Calculated properties

- bixbyite In2O3 in Ia-3, fluorine–nitrogen defect pair (F_{O}–N_{O}), charge +1, spin 1/2, about C1 symmetry, nucleus: In with 5 O at 2.09 to 2.21 Å and 1 N at 2.54 Å, 2.54 Å from the atom with the most spin: HSE06 (remark: the isotropic part lacks core polarization) A(¹¹⁵In) principal value (smallest in magnitude) -166 MHz, ¹¹⁵In A-tensor principal component (middle in magnitude) -203 MHz, largest-magnitude principal component of the indium-115 hyperfine interaction -205 MHz
- monoclinic InGaZnO4 in P2/m, nitrogen–zinc defect pair (N_{O}–Zn_{Ga}), Ga and Zn ordered in rows, charge +3, spin 1/2, on the O site with 1 Ga and 3 In at a mean 2.15 Å, about C1 symmetry, nucleus: In with 5 O at 2.05 to 2.27 Å and 1 N at 2.28 Å, 2.28 Å from the atom with the most spin: HSE06 (remark: the isotropic part lacks core polarization) A(¹¹⁵In) principal value (smallest in magnitude) 46.2 MHz, ¹¹⁵In A-tensor principal component (middle in magnitude) 47.6 MHz, largest-magnitude principal component of the indium-115 hyperfine interaction 74.4 MHz